Q: What does r²SCAN on r²SCAN+rVV10 geometries give for a surface Ge atom (bonded to 3 Ge, and to B of the adsorbate; 0.4 Å below the adsorbate-free surface's top heavy atom) beside reacted BCl3 (split into BCl2 (on Ge) and Cl (on Ge)) on bare Ge(100) in the p(2×2) buckled-dimer reconstruction (adsorption density 0.78 nm⁻²) (remark: other products may be lower)?
A: The Bader charge of Ge (ground state) is 0.11 e and the Bader charge of Ge (with the core hole, counting its charge) is -0.28 e.